First-principles data

Within DFT (PBEsol), CaSc2ZrO6 [R3] (under 2.5 GPa) is found to have an average volume per atom of 12.1 Å3/atom.
Within hybrid DFT (HSE06), Zr5Ru3 [P4/mmm] (under uniaxial strain of -2.25% in the [110] direction, other dimensions fixed) is found to have a frequency of the lowest Γ-point optical mode (negative values denote imaginary frequencies) of 66.12 1/cm.
Within MS2, Hf2GaGe3 [R-3m] (remark: doubtful: it includes the strain energy of another functional's geometry) is found to have a formation energy of -0.09 eV/atom.
Within DFT-LDA, MgCN2 [R-3m] is found to have an average volume per atom of 10.6 Å3/atom.
Within PET-OMAD-S (machine-learned potential), CdZn5SSe5 [Cm] is found to have a frequency of the lowest Γ-point optical mode (negative values denote imaginary frequencies) of 38.36 1/cm.
CsSnH2Br [Cm] was studied in PET-MAD-S 1.6 (machine-learned potential), where its formation energy equals -0.57 eV/atom.
B4P2AsSb [P-4m2] (ε_[001] = -4.5%, uniaxial) was studied in PBE0, where its calculated VBM–CBM gap equals 1.75 eV.
Within PET-OMat-S+D3(BJ) (machine-learned potential), Sn2PtS4Se2 [C2/m] is found to have an average volume per atom of 22.0 Å3/atom.
Cs2KMoCl6 [Fm-3m] was studied in DD-r²SCANH, where its calculated VBM–CBM gap equals 5.97 eV.
Cd3In2GaSb3S3 [Cm] was studied in hybrid DFT (HSE06), where its formation energy equals -0.44 eV/atom.
TeSe3O8 [Ama2] (-1% uniaxial strain along [010]) was studied in rVV10, where its average volume per atom equals 15.4 Å3/atom.
MgCa2F6 [P-31m] (ε_[0001] = +3%, uniaxial) was studied in DFT-LDA, where its average volume per atom equals 12.8 Å3/atom.
CuHg2GaTe2S2 [P1] was studied in TPSSh (remark: doubtful: it includes the strain energy of another functional's geometry), where its enthalpy of mixing ΔH_mix from the I-4 end members CuHg2GaTe4 and CuHg2GaS4 equals 19.87 meV per atom.
Rh2GaB2 [I4/mmm] was studied in DFT (r2SCAN), where its formation energy equals -0.37 eV/atom.
Pb4CdSTe4 [R-3m] was studied in DFT-LDA, where its average volume per atom equals 29.3 Å3/atom.
AgBaIrH6 [F-43m] was studied in TASK, where its hole effective mass (harmonic mean over directions) equals 1.417 m₀.
Cu2ZnI4 [P-42m] was studied in DFT (r2SCAN), where its hole effective mass (harmonic mean over directions) equals 0.690 m₀.
ZrPd2 [Fmmm] was studied in DFT-LDA, where its average DOS within approximately ±0.4 eV of the Fermi level equals 0.568 states/eV per atom.
InAlTe3 [Cmc21] was studied in r²SCAN+D3(BJ) (remark: without LO-TO splitting), where its highest phonon wavenumber at q = 0 (without LO–TO splitting) equals 344 1/cm.
BeZn4S5 [I-4m2] was studied in DFT (PBEsol), where its average volume per atom equals 18.1 Å3/atom.
Cu5Al [Cmmm] was studied in DFT (PBEsol), where its frequency of the lowest Γ-point optical mode (negative values denote imaginary frequencies) equals 157.6 1/cm.
Within HLE16, ordered Sr0.8Ca0.2Te [I4/mmm] (remark: doubtful) is found to have a conduction-band effective mass of 0.59 m₀.
CsNaMgSe2 [I-4m2] was studied in DFT-LDA, where its frequency of the lowest Γ-point optical mode (negative values denote imaginary frequencies) equals 52.76 1/cm.
Pb2BiSbSe5 [Cm] (constrained to the Sn2BiSbSe5 lattice) was studied in PET-MAD-S 1.6 (machine-learned potential) (remark: without LO-TO splitting), where its highest phonon wavenumber at q = 0 (without LO–TO splitting) equals 172 1/cm.